Computed values

Within HSE06 hybrid DFT, O vacancy with added H near the amorphous Al₂O₃/amorphous InGaZn₄O₇ interface (d_int = 2.2 Å (in a-InGaZn₄O₇, from interface #1)) (remark: one site in one model; the passivant doesn't stay bonded at the defect) is found to have a total spin magnetisation in charge state +1 of 0.00 Bohr magnetons, a shortest interatomic distance from the H atom to a bonded neighbour, O, charge state +1 of 0.983 angstrom and a q_IAO(H), charge state +1 of 0.35 e.
Within HSE06 hybrid DFT, an O vacancy with added H and F near the interface of amorphous Al2O3 on bixbyite In2O3(001) (0.0 Å inside the bixbyite In₂O₃ layer, measured from interface 1) (remark: one site in one model) is found to have a total spin magnetisation in charge state 0 of 0.00 Bohr magnetons.
Within HSE06 hybrid DFT, interstitial H near the interface of HfO₂/SiO₂ on Si(110) (1.7 Å into the amorphous SiO2 from interface 4, the lower (110) face of Si against SiO2, bonded to 1 O at charge +1, bonded to 2 Hf at charge -1) (remark: one site in one model; its depth differs with its charge) is found to have a total spin magnetisation in charge state -1 of 0.00 Bohr magnetons, a shortest interatomic distance from the H atom to a bonded neighbour, Hf, charge state -1 of 2.031 angstrom and a q_IAO(H), charge state -1 of -0.35 e.
Within HSE06 hybrid DFT, Ga-for-Te substitution in a freestanding monolayer of GaTe (remark: such sites, shapes and spins missed their lab check) is found to have a μ_spin, net, at charge +2 of 1 Bohr magnetons, a μ_spin, net, at charge 0 of 1 Bohr magnetons and a μ_spin, net, at charge -1 of 0.0 Bohr magnetons.
Within HSE06 hybrid DFT, substitutional O₂ on the S site in a freestanding 2H-MoS₂ monolayer (remark: such sites, shapes and spins missed their lab check) is found to have a μ_spin, net, at charge 0 of 0.0 Bohr magnetons.
one H₂O molecule on freestanding N-doped porous graphene (pore of one missing six-atom ring, 6 substitutional N atoms at the rim) (dissociated and chemisorbed) was studied in r2SCAN+rVV10 (remark: one such state, which may not be the lowest; the spin state depends on the k-mesh), where its net spin magnetic moment μs equals 0.00 Bohr magnetons.
Within HSE06 hybrid DFT, O-vacancy defect near the interface of an amorphous Hf₀.₅Zr₀.₅O₂ film on amorphous SiO₂ (layer: amorphous SiO₂, distance from interface 1: 3.1 Å, bonded atoms: 2 Si) (remark: one site in one model) is found to have a total spin magnetisation in charge state +1 of 1 Bohr magnetons, a shortest Si···Si separation across the vacancy, charge state +1 of 4.01 angstrom and a peak single-atom spin from Hirshfeld population analysis, on Si, in the +1 charge state of 0.65 Bohr magnetons.
O-vacancy defect near the interface of an amorphous HfO₂ film on amorphous InGaZnO₄ (site in the amorphous InGaZnO₄ film, 2.8 Å off interface 2, bonds to 1 gallium, 2 indium and 1 zinc) was studied in HSE06 hybrid DFT (remark: one site in one model), where its total spin magnetisation in charge state 0 equals 0.00 Bohr magnetons and its shortest interatomic distance across the vacant site, Ga-In, for charge state q = 0 equals 3.06 angstrom.
Within HSE06 hybrid DFT, a near-interface Sb_Si defect on a Si DB site (three N neighbors) in the SiO₂/Si₃N₄ stack (d_int = 2.0 Å (in a-Si₃N₄, from interface #1)) (remark: one site in one model; the defect moves or rebonds away from this site) is found to have a total spin magnetisation in charge state -2 of 0.00 Bohr magnetons, a shortest interatomic distance from the Sb atom to a bonded neighbour, N, charge state -2 of 2.043 angstrom and a q_IAO(Sb), charge state -2 of 0.94 e.
an O vacancy with added S near the interface of amorphous HfO2 on amorphous In2O3 (2.0 Å into the amorphous HfO2 from interface 1) was studied in HSE06 hybrid DFT (remark: one site in one model), where its total spin magnetisation in charge state +4 equals 0.00 Bohr magnetons, its shortest interatomic distance from the S atom to a bonded neighbour, O, charge state +4 equals 1.58 angstrom and its q_IAO(S), charge state +4 equals 0.92 e.
one extra Co atom in amorphous SiC:H containing 42% H (0 charge state, average over supercells) was studied in r2SCAN meta-GGA (remark: the glass is a bond-switching model), where its M_tot at the migration TS equals 1 Bohr magnetons, its minimum Co–neighbour separation at the saddle point of the migration path equals 1.84 angstrom and its E_strain of the glass (transition state of migration) equals 1.58 eV.
Within HSE06 hybrid DFT, interstitial O near the interface of amorphous SiO2 on amorphous InGaZnO4 (6.2 Å into the amorphous InGaZnO4 from interface 2, bonded to 1 In + 1 O + 1 Zn at charge +2, bonded to 2 Ga + 1 In + 1 Zn at charge -2) (remark: one site in one model) is found to have a total spin magnetisation in charge state -1 of 1 Bohr magnetons, a shortest interatomic distance from the O atom to a bonded neighbour, Ga, charge state -1 of 1.796 angstrom, a q_IAO(O), charge state -1 of -0.76 e and a peak single-atom spin from Hirshfeld population analysis, on O, in the -1 charge state of 0.55 Bohr magnetons.
the in-layer Fe interstitial defect in free-standing ML 2H-MoTe₂ was studied in HSE06 hybrid DFT (remark: the spin is unsure; may be a broken-symmetry spin state; such sites, shapes and spins missed their lab check), where its μ_spin, net, at charge -2 equals 4 Bohr magnetons.
Within HSE06 hybrid DFT, a dangling bond on a Si atom back-bonded to three O atoms near the interface between nitrided SiO₂ and Si(001) (d_int = 5.9 Å (in a-SiO₂, from interface #1)) (remark: one site in one model) is found to have a total spin magnetisation in charge state +1 of 0.00 Bohr magnetons, a shortest interatomic distance from the Si atom to a bonded neighbour, O, charge state +1 of 1.555 angstrom and a q_IAO(Si), charge state +1 of 1.91 e.
a-SiOₓ with x = 1.75 and one extra Cu atom (defect charge 0, energetically preferred site of each cell, arithmetic mean over cells) was studied in r2SCAN meta-GGA (remark: the glass is a bond-switching model), where its total spin moment M_tot equals 1 Bohr magnetons.
one O atom on free-standing monolayer h-BN with a single N vacancy (the relaxed defect's two sides differ, and one is called the upper, where it lands from below) was studied in rev-vdW-DF2 on r2SCAN+rVV10 geometries, where its net spin magnetic moment μs equals 1 Bohr magnetons.